First-principles data

- perovskite phase of RbTaO3, stress-free, space group Amm2, pseudocubic axes a ≤ b ≤ c: r²SCAN+rVV10 (remark: this method missed its lab check; functionals disagree on whether it's polar; the cell is polar, so this may be a frozen ferroelectric's response; one mode may be slightly unstable; the soft mode is very sensitive to the pseudopotentials) soft-mode share of the ionic permittivity along b 0.39, soft-mode share of the ionic permittivity along c 0.39
- [Sc(C3H2O4)(OH)(H2O)4] in water, pentagonal bipyramidal, singlet, ligand bound by 2 carboxyl O; ligand, in any protonation state: malonate: ωB97M-V/SMD//B3LYP-D4 with no outer waters lowest Wiberg bond order from Sc to the ligand's carboxyl O 0.42, highest Wiberg bond order from Sc to the ligand's carboxyl O 0.43, Wiberg bond order from Sc to hydroxide 0.81, lowest Wiberg bond order from Sc to water 0.25, highest Wiberg bond order from Sc to water 0.28
- gas-phase OA reaction Ir(C2H4)(acac) + CH3OH ⟶ IrH(C2H4)(CH3O)(acac), acac: acetylacetonate: PBE0-D3(BJ)//ωB97X-D3(BJ) (remark: the same calculation in ωB97M-V missed its lab check on transition metals' reaction enthalpies) reaction enthalpy at 298 K -115.4 kJ/mol
- reaction Ir(EtCp)(chd)* → Ir(EtCp)* + chd* on Ir(111) precovered with 5.6 CO per nm², 1.61 nm² cell, chd: 1,3-cyclohexadiene: rev-vdW-DF2 (remark: the barrier may be too high, as the path starts above the reactants' lowest state; DFT didn't follow the whole path) Ir-C distance in the transition state (breaking bond) 2.12 Å, magnitude of the transition state's imaginary frequency (rigid slab) 109 cm-1, net Bader charge on the adsorbate in the transition state 0.87 e, zero-point correction to the forward barrier -0.02 eV
- cleavage of the Si–Si bond in the Si cluster model SiH2(SiH3)-SiH3 by aqueous HF2⁻, 6 additional explicit water molecules, 1 M etchant, associative mechanism: LC-ωPBE-D3(BJ)/SMD//B3LYP-D4 (remark: this method missed its lab check; rough, as its top isn't a saddle) Gibbs energy barrier at 25 °C (largest rise from the reactants or any minimum reached first) 128.3 kJ/mol, log10 of the Eyring rate per bond in s⁻¹ (25 °C, 1 mol/L of etchant) -9.7
- amorphous In-Zn oxide (In:Zn = 1:3), Zn atom (bonded to 4 O; to 5 O without the defect; 3.28 Å from the defect) at interstitial H (charge -1; as a hydroxyl; nearest metals Zn at 2.4 Å, Zn at 2.7 Å, Zn at 2.7 Å, In at 2.8 Å and In at 2.9 Å): LAK on r²SCAN geometries (remark: such values missed their lab check; a learned potential made the glass; it may ionize in a larger cell; metals trap two of the electrons, and in HSE06 such forms are almost never as stable as charge +1; includes a lasting rearrangement of the glass) quadrupole coupling C_Q of ⁶⁷Zn -21.5 MHz
- the reaction Si3H8* + F* → SiH3SiH2SiH2* + HF* on Mo/Si-terminated tetragonal MoSi2(110): r²SCAN+rVV10//rev-vdW-DF2 (remark: the same calculation in rev-vdW-DF2 missed its lab check; an adsorbate has partly split) activation barrier from the separately adsorbed reactants 1.36 eV
- amorphous In-Ga-Zn-O (In:Ga:Zn = 1:4:1), O atom (bonded to 3 Ga and 1 Zn; 2.94 Å from the defect) at an O vacancy holding one H (charge +1; as H on metal; the missing O was bonded to 1 In and 3 Ga; nearest metals Ga at 1.9 Å, Ga at 2.1 Å, Ga at 2.5 Å, In at 2.5 Å and Ga at 3.2 Å): LAK on r²SCAN geometries (remark: such values missed their lab check; a learned potential made the glass) quadrupole coupling C_Q of ¹⁷O 3.02 MHz
- monoclinic Ga2O3, indium-magnesium pair (In_{Ga}–Mg_{Ga}), charge 0, spin 1/2, on the Ga site with 6 O at a mean 2.00 Å and the Ga site with 6 O at a mean 2.00 Å, about C1 symmetry, nucleus: O with 3 Ga at 1.84 to 1.96 Å, 3.05 Å from the atom with the most spin: PBEsol on HSE06 geometries isotropic ¹⁷O hyperfine coupling a -3.88 MHz, axial ¹⁷O hyperfine coupling b (A∥ = a + 2b) -7.12 MHz, quadrupole coupling eQVzz/h of ¹⁷O 4.26 MHz, net spin on the atom (in its Voronoi cell) 0.045 electrons
- Cl on O's site in amorphous In-Zn oxide (In:Zn = 1:5), at an O site originally bonded to Zn at 1.96 Å, Zn at 1.99 Å, Zn at 2.01 Å, Zn at 2.09 Å: HSE06 (remark: a learned potential made the glass; not checked against measurements; one site in one model) Fermi level, counted upwards from the conduction band minimum, at which the ion takes two electrons and parts into a neutral O vacancy and a distant ion (charge +1) 0.89 eV
- amorphous Ga-Zn-O with Ga:Zn = 5:1, Zn atom (bonded to 4 O; 3.07 Å from the defect) at interstitial H (charge +1; as a hydroxyl; nearest metals Ga at 2.4 Å, Ga at 2.4 Å, Ga at 2.5 Å, Ga at 2.9 Å and Zn at 3.1 Å): r2SCAN (remark: such values missed their lab check; a learned potential made the glass) quadrupole coupling C_Q of ⁶⁷Zn -16.1 MHz, field-gradient asymmetry η 0.39
- gaseous InFBr2, name: dibromofluoroindium: G0W0@ωB97X-D3(BJ)//ωB97X-D3(BJ) (remark: not checked against measurements) binding energy of occupied level 2 (counted from the highest, with levels of like energy grouped) 11.5 eV, binding energy of occupied level 3 (counted from the highest, with levels of like energy grouped) 11.8 eV, binding energy of occupied level 4 (counted from the highest, with levels of like energy grouped) 12.3 eV, binding energy of occupied level 5 (counted from the highest, with levels of like energy grouped) 13.5 eV, binding energy of occupied level 6 (counted from the highest, with levels of like energy grouped) 14.0 eV, binding energy of occupied level 7 (counted from the highest, with levels of like energy grouped) 14.1 eV
- the aqueous reaction H2O2 + SiF(OH)2(GeH3) → H2O + SiF(OH)2(OGeH3), undissociated molecules at 1 mol/L in pure water, no explicit solvent: LC-ωPBE-D3(BJ)/SMD//B3LYP-D4 (remark: checked against only a few measurements) Gibbs energy of reaction at 25 °C -464.6 kJ/mol
- reaction NH* → H* + N* on Al/Co-terminated CoAl(110) precovered with 14.3 Al per nm², surface cell area 0.91 nm²: r²SCAN+rVV10//rev-vdW-DF2 (remark: not checked against measurements; the surface itself rearranges; the slab's lower magnetic state isn't used) reaction energy (each species adsorbed separately) 0.03 eV
- CoSi (space group P2_13, No. 198), free-standing (111) slab, 0.76 nm thick,, top surface Co-terminated (cut 0.71 Å above the next Si layer), bottom surface different, 12 atomic layers, ordered N coverage of 3 nm⁻² on the top surface only: RPBE on rescaled r²SCAN geometries (remark: not checked against measurements) adsorption energy per N atom (against ½ N2, negative if bound, without zero-point energy) 0.03 eV
- ZrO2 in the tetragonal P42/nmc phase with 3.12% anion-site C substitution and compensating vacancies on 3.12% of the O sites, variable-cell relaxation to zero stress, Zr32C2O60 supercell: r²SCAN+rVV10 (remark: this method missed its lab check) mean static permittivity (at fixed strain) 40.9, lowest principal static permittivity (at fixed strain) 21.1, middle principal static permittivity (at fixed strain) 48.3, highest principal static permittivity (at fixed strain) 53.4
- H abstraction from the dmbd ligand, Ru(dmbd)(CO)3* → Ru(CH3C(CH)C(CH2)CH3)(CO)3* + H*, on CO-covered Ru(0001) (3.8 nm⁻²), 1.59 nm² cell, dmbd: 2,3-dimethylbutadiene: harmonic transition-state theory on rev-vdW-DF2 (remark: this method missed its lab check on clean surfaces' barriers; may be too fast, as any rise to the separated fragments isn't counted) log10 of the reaction probability per collision from the gas (300 °C, if the layer doesn't block it) 0.0
- NO/θ-TaN(0001) with a full monolayer of NH on the next-layer N positions, adsorbed as the whole molecule, 1.12 per square nanometre: rev-vdW-DF2 (remark: an idealized termination; a bond of the surface opens) shortest bond from adsorbate N to surface N 1.34 Å
- chlorotrimethylsilane on the bare IrO2(110) surface, coverage 0.83 per nm², reacted: split into SiC2H6Cl (on Ir and O) and CH3 (on Ir), 1 Si-C bond opened: r²SCAN+rVV10 (remark: this method missed its lab check; the thin slab distorts; other products may be lower) reactive adsorption energy from the gas (negative if exothermic) -4.50 eV
- Al3Nb (space group I4/mmm, No. 139), Cl bound to the Nb vacancy, Cl coordinated by 8 Al, vacancy formation energy included, Cl referenced to Cl2 gas and removed Nb to elemental Nb: RPBE on rescaled r²SCAN geometries (remark: not checked against measurements) solution energy (without zero-point energy) 3.09 eV, solution energy (with zero-point energy from r2SCAN) 3.11 eV
- AlP (space group F-43m, No. 216), magnesium on the aluminum sublattice at the P-core 30° Shockley partial dislocation, Burgers vector 1/6⟨112⟩, line along ⟨110⟩, glide plane (111), core structure: glide set, with its core atoms paired along the line, one defect per 15.5 Å of line: r2SCAN (remark: this method missed its lab check in Si; the clean dislocation would itself be charged; includes the potential of a charged line, which depends on the cell) binding energy to the dislocation (positive if they attract, charge -1) 0.64 eV
- MgO (space group Fm-3m), Ti on Mg's site next to a vacancy of O, charge +1, spin 1/2, about C2v symmetry, nucleus: O with 1 Ti at 2.01 Å and 5 Mg at 2.14 to 2.22 Å, 2.01 Å from the atom with the most spin, mean of 2 alike: HSE06 principal ¹⁷O hyperfine value (smallest in size) 2.34 MHz, principal ¹⁷O hyperfine value (middle in size) 3.45 MHz, principal ¹⁷O hyperfine value (largest in size) 3.85 MHz, core-polarization part of the isotropic ¹⁷O hyperfine coupling -1.78 MHz
- wurtzite GaN, cadmium-scandium pair (Cd_{Ga}–Sc_{Ga}), charge 0, spin 1/2, about Cs symmetry, nucleus: N with 3 Ga at 1.95 Å and 1 Cd at 2.28 Å, with the most spin: PBEsol on HSE06 geometries isotropic ¹⁴N hyperfine coupling a 9.07 MHz, axial ¹⁴N hyperfine coupling b (A∥ = a + 2b) 13.7 MHz, quadrupole coupling eQVzz/h of ¹⁴N 1.37 MHz, net spin on the atom (in its Voronoi cell) 0.289 electrons
- α-quartz SiO2(0001) with 9.7 geminal silanols per nm², band of the antisymmetric Si-O stretch of O bonded to two Si (one mode per cell) at the reacting site after the step O-H* + SiMe3(NMe2) → O-SiMe3* + HNMe2, 1.4 nm² cell: rev-vdW-DF2 (remark: the product may have lower forms) mean length of the stretching bonds 1.657 Å
- amorphous In-Zn-O with In:Zn = 5:1, O atom (neighbours Zn at 1.96 Å (which has 4 O), In at 2.11 Å (5 O), In at 2.20 Å (4 O), In at 2.27 Å (6 O); 2.42 Å from the defect) at an O vacancy with one H 2.6 Å away (charge 0; as H on metal; the missing O was bonded to 3 In; the metals nearest to the vacant site are In at 2.0 Å, In at 2.1 Å, In at 2.3 Å, Zn at 3.3 Å and Zn at 3.3 Å): LAK on r²SCAN geometries (remark: not checked against measurements; a learned potential made the glass; it may ionize in a larger cell; this form is never the stable one in HSE06) isotropic ¹⁷O hyperfine coupling -98.0 MHz, principal ¹⁷O hyperfine value (smallest in size) -85.0 MHz, principal ¹⁷O hyperfine value (middle in size) -85.0 MHz, principal ¹⁷O hyperfine value (largest in size) -125 MHz
- polar orthorhombic (Pca21) ZrO2 with La on 6.25% of the cation sites and Nb on 6.25% of the cation sites, clamped to the polar phase's (001) plane at 0% biaxial strain, in its own lowest orientation, one quasi-random Zr28La2Nb2O64 cell: r²SCAN+rVV10 (remark: not checked against measurements) energy relative to the polar Pca21 film 0.0 meV per formula unit
- a-Si2N2O with 1.7 NH2/nm², 3.4 OH/nm² and 3.4 NH/nm², C atom (bonded to 3 H and C; one of 2 alike) of intact adsorbed acetone, at a coverage of 0.85/nm²: r²SCAN ΔSCF on r²SCAN+rVV10 geometries (remark: not checked against measurements; one small patch, and a learned potential made the glass; the surface is metastable, as it has a lower form) core-level C 1s binding-energy shift (relative to C bonded to 3 H and C in gaseous acetone) -1.20 eV, initial-state part of the C 1s shift (relative to C bonded to 3 H and C in gaseous acetone) -0.04 eV, final-state (screening) part of the C 1s shift (relative to C bonded to 3 H and C in gaseous acetone) -1.16 eV
- adsorbed CH3N(CH)CHC(CH2)O on Ni–Si-terminated NiSi(010) (lattice constants ordered b < a < c): optB88-vdW//rev-vdW-DF2 (remark: the same calculation in rev-vdW-DF2 missed its lab check) formation energy (against CH4(g), NH3(g), H2O(g) and H2(g)) 4.16 eV
- ZnGaInO4 (space group P2/m, No. 10), nitrogen-vacancy pair (N_{O}–V_{In}), Ga and Zn ordered in rows, charge +1, spin 1/2, on the In site with 6 O at a mean 2.19 Å and the O site with 1 Ga and 3 In at a mean 2.15 Å, about C1 symmetry, nucleus: O with 1 N at 1.37 Å and 2 In at 2.21 to 2.26 Å, 1.37 Å from the atom with the most spin: HSE06 net p spin on the atom (in its PAW sphere) 0.100 electrons
- amorphous In-Ga-O with In:Ga = 1:2, In atom (with a share of the trapped electrons; neighbours O at 2.08, 2.15, 2.37 and 2.37 Å; nearest metal In at 2.86 Å; 4.79 Å from the defect) at interstitial H (charge -1; as a hydroxyl; nearest metals Ga at 2.5 Å, Ga at 2.5 Å, Ga at 2.5 Å, Ga at 2.6 Å and In at 2.8 Å): HSE06 ΔSCF on r²SCAN geometries (remark: not checked against measurements; a learned potential made the glass; metals trap two of the electrons, and in HSE06 such forms are almost never as stable as charge +1; includes a lasting rearrangement of the glass; without the cell's charged background, about 0.2 eV higher per unit of positive charge) core-level In 3d binding-energy shift (relative to its element's mean in the defect-free film) -0.44 eV
- product complex for the gas-phase protonolysis reaction MoH(O)2Br + H2 → MoH2(O)2 + HBr, spin singlet: r²SCAN-D4//ωB97X-D3(BJ) (remark: not checked against measurements) enthalpy at 298 K relative to the separated reactants 117.6 kJ/mol
- reaction IrF6* → IrF5* + F* on Si-terminated IrSi(011) (axes b < a < c) precovered with 7.6 I per nm², surface cell area 1.57 nm²: r²SCAN+rVV10//rev-vdW-DF2 (remark: the same calculation in rev-vdW-DF2 missed its lab check on clean surfaces' barriers; the layer rearranges into a higher form than its reference, and a lower one may exist) activation barrier from the adsorbed reactant 0.22 eV